When R-3m RbTmS2(0001) on I-42d AgAlSe2(101) is calculated with r²SCAN+rVV10 with HSE06 band edges (remark: 4f levels left out), the VBO (film − the substrate) is 1.96 eV and the CBO (film − the substrate) is 2.83 eV.
When the hexagonal WS2(0001)/trigonal GaAsO4(0001) heterojunction is calculated with r²SCAN+rVV10 with HSE06 band edges, the VBO (film − the substrate) is 3.25 eV and the CBO (film − the substrate) is -0.561 eV.
When P42/mnm MgF2(100) on Cmce Ba5Sb4(100), fit 3 is calculated with r²SCAN+rVV10, the work per unit area to separate the interface into two free surfaces is 0.769 J m-2, the shortest nearest-neighbour distance across the interface is 2.60 Å and the interfacial dipole shift is 0.235 eV.
We ran r²SCAN+rVV10 on tetragonal MgF2(110) grown on orthorhombic MgB7(011) and found that its work per unit area to separate the interface into two free surfaces is 1.13 J m-2, its shortest nearest-neighbour distance across the interface is 1.99 Å and its interfacial dipole shift is 0.671 eV.
We ran r²SCAN+rVV10 on Zn(0001) on ZnF2(110) (rutile structure) (remark: this method failed a lab check: a work of adhesion's change between two substrates) and found that its reversible work per unit area to separate the interface into two free surfaces is 0.430 J m-2, its work of adhesion W_ad (at most 2γ_metal) is 0.433 J m-2 and its equilibrium contact angle is 104 °.
When hexagonal VB2(10-12) grown on hexagonal TiB2(10-12), coincidence cell 4 is calculated with r²SCAN+rVV10, the work per unit area to separate the interface into two free surfaces is 7.65 J m-2, the shortest nearest-neighbour distance across the interface is 1.75 Å and the contact potential difference is 1.63 eV.
We ran r²SCAN+rVV10 on Pm-3n Mo3Ge(111) on P63/mmc Hf2S(0001) and found that its work per unit area to separate the interface into two free surfaces is 4.63 J m-2, its shortest nearest-neighbour distance across the interface is 2.65 Å and its contact potential difference is 0.108 eV.
We ran r²SCAN+rVV10 on cubic SrS(100) grown on tetragonal FeGa3(001) and found that its work per unit area to separate the interface into two free surfaces is 0.851 J m-2, its shortest nearest-neighbour distance across the interface is 2.42 Å and its interfacial dipole shift is -1.57 eV.
We ran r²SCAN+rVV10 with HSE06 band edges on R-3m GeSb2Te4(0001) on Fd-3m Si(110), fit 3 and found that its VBO (film − the substrate) is 0.695 eV and its CBO (film − the substrate) is -0.193 eV.
We ran r²SCAN with HSE06 band edges on a-HfO2 with a TcTi metal gate (remark: a learned potential made the glass; doubtful) and found that its Φ_Bp is 4.02 eV.
We ran r²SCAN+rVV10 with HSE06 band edges on P4/mbm V3B2(100) on C2/c Ba2ZnO3(001) (remark: this method failed a lab check: a barrier's change between two metals on one substrate) and found that its Φ_Bn is 0.474 eV and its Φ_Bp is 4.00 eV.
When hexagonal SrP(10-10) grown on cubic BaO(100) is calculated with r²SCAN+rVV10, the work per unit area to separate the interface into two free surfaces is 0.780 J m-2 and the shortest nearest-neighbour distance across the interface is 2.44 Å.
We ran r²SCAN+rVV10 on defect chalcopyrite ZnGa2Te4 in #82 and found that its magnetic moment per atom is 0.00 Bohr magnetons per atom.
When P4/nmm BaZrN2(001) on I4/mmm Sr3Ti2O7(001) is calculated with r²SCAN+rVV10 with HSE06 band edges, the VBO (film − the substrate) is 1.77 eV and the CBO (film − the substrate) is 0.297 eV.
When cubic CoSi2(110) grown on cubic Ho2O3(110) is calculated with r²SCAN+rVV10 (remark: this method failed a lab check: work of separation), the work per unit area to separate the interface into two free surfaces is 1.57 J m-2.
We ran r²SCAN+rVV10 on tetragonal Nb5Ge3(211) grown on fcc Cu(100), coincidence cell 2 and found that its work per unit area to separate the interface into two free surfaces is 3.28 J m-2, its shortest nearest-neighbour distance across the interface is 2.35 Å and its contact potential difference is -0.265 eV.